Zn2Ge2P2SbAs (P1) by PET-OMat-S (machine-learned potential) → volume 23 Å³ per atom
orthorhombic TiTaPd2Si2 (Amm2) by rVV10 → volume 16 Å³ per atom